Computed values

initially bare Ge(100), with buckled dimers (p(2×2)), then modified (added Cl: 3.1 per nm²), recoil ejection of GeCl from the surface, kick along the outward normal to the group GeCl as a whole, which has 3 Ge-Ge bonds to the surface and whose Ge lies 2.03 Å below the highest atom, 1.28 nm² cell at 0 K, one trajectory after a recoil of 6.1 eV by r²SCAN molecular dynamics → mag. moment on the GeCl (atomic spheres, 185.32 fs) 0.23 μ_B, mag. moment on the GeCl (atomic spheres, 238.91 fs) 0.31 μ_B